Calculated properties

formula; case; theory; remark; Ga 2p3/2 core-level binding energy (CLBE, from the surface's pre-adsorption vacuum level, aligned to one measured peak) [eV]
amorphous InGaZnO4 surface at a coverage of 6.9 OH per nm²; "surface Ga atom (bonded to 3 O, and to Cl of the adsorbate; 1.1 Å below the adsorbate-free surface's top heavy atom) beside reacted SiH2Cl2 (split into ClH2Si (on O) and Cl (on Ga)), coverage 0.86 per nm²"; PBEsol ΔSCF on r2SCAN+rVV10 geometries; "its lab check passed, but had no case like this; one small patch, and a learned potential made the glass; the surface is metastable, as it has a lower form; its calibration, in a metal, may not carry over; other products may be lower"; 1122.18